{"formula": "MnFe3PtNi3", "sg": "Cm", "xc": "N12", "remark": "not the ground state; doubtful: it includes the strain energy of another functional's geometry", "formation energy per atom [eV per atom]": 0.0}
{"formula": "BaGe5", "sg": "P6/mmm", "xc": "PBEsol", "formation energy per atom [eV per atom]": -0.2}
{"formula": "LaTlInBiSe4", "sg": "P2/m", "xc": "HSE06", "remark": "doubtful: it includes the strain energy of another functional's geometry", "formation energy per atom [eV per atom]": -1.0}
{"formula": "CCl3F3Ge", "sg": "C2/m", "xc": "rVV10", "formation energy per atom [eV per atom]": -1.3}
{"formula": "Sc2Rh4ZnSn", "sg": "R-3m", "xc": "LDA", "remark": "doubtful: it includes the strain energy of another functional's geometry", "formation energy per atom [eV per atom]": -0.9}
{"formula": "Hg3AsI3", "sg": "Pm", "xc": "PBEsol", "formation energy per atom [eV per atom]": -0.3}
{"formula": "Mg2SiTe4", "sg": "I-42m", "xc": "SevenNet-l3i5+D3(BJ) (machine-learned potential)", "formation energy per atom [eV per atom]": -0.5}
{"formula": "Zr4NO", "sg": "I41md", "xc": "r2SCAN", "formation energy per atom [eV per atom]": -1.7}
{"formula": "ordered Cd0.75Mg0.25O", "sg": "Cmmm", "xc": "r2SCAN", "formation energy per atom [eV per atom]": -1.6}
{"formula": "SrMnNiAs2", "sg": "I-4m2", "xc": "rMS-RPBEl", "remark": "doubtful: it includes the strain energy of another functional's geometry", "formation energy per atom [eV per atom]": -0.6}
{"formula": "Ba2HfNbSe6", "sg": "P4/mmm", "xc": "SOGGA", "remark": "doubtful: it includes the strain energy of another functional's geometry", "formation energy per atom [eV per atom]": -1.4}
{"formula": "Cd3HgS3Se", "sg": "P4/mmm", "xc": "LDA", "formation energy per atom [eV per atom]": -0.5}
{"formula": "ScNb2Al4", "sg": "I4/mmm", "xc": "HSE06", "remark": "doubtful: it includes the strain energy of another functional's geometry", "formation energy per atom [eV per atom]": -0.5}
{"formula": "BaMn2In2", "sg": "I4/mmm", "xc": "PBEsol", "formation energy per atom [eV per atom]": 0.2}
{"formula": "ZrMo2Si3C6", "sg": "P3m1", "xc": "r2SCAN", "formation energy per atom [eV per atom]": 0.0}
{"formula": "Ba2RuCoO6", "sg": "Fm-3m", "xc": "r2SCAN", "remark": "doubtful", "formation energy per atom [eV per atom]": -2.1}
{"formula": "Co2Ni3Al4", "sg": "Pmmm", "xc": "PBEsol", "formation energy per atom [eV per atom]": -0.1}
{"formula": "Nb3MoRu2", "sg": "P4/mmm", "xc": "r2SCAN+rVV10", "formation energy per atom [eV per atom]": -0.3}
{"formula": "TaCu", "sg": "Pm-3m", "xc": "RPA@PBEsol", "remark": "doubtful: it includes the strain energy of another functional's geometry", "formation energy per atom [eV per atom]": 0.2}
{"formula": "W2RuB2", "sg": "P4/mbm", "xc": "SevenNet-0 (machine-learned potential)", "formation energy per atom [eV per atom]": -0.4}
{"formula": "Mo3TaSe4Te4", "sg": "Pm", "xc": "r2SCAN+rVV10", "formation energy per atom [eV per atom]": -0.5}
{"formula": "CoNiGeSi3", "sg": "R3m", "xc": "MACE-MPA-0 (machine-learned potential)", "formation energy per atom [eV per atom]": -0.4}
{"formula": "MoRu2Al6", "sg": "Fmmm", "xc": "LDA", "remark": "doubtful: it includes the strain energy of another functional's geometry", "formation energy per atom [eV per atom]": -0.5}
{"formula": "BaCuSb", "sg": "P6_3/mmc", "xc": "r2SCAN", "formation energy per atom [eV per atom]": -0.8}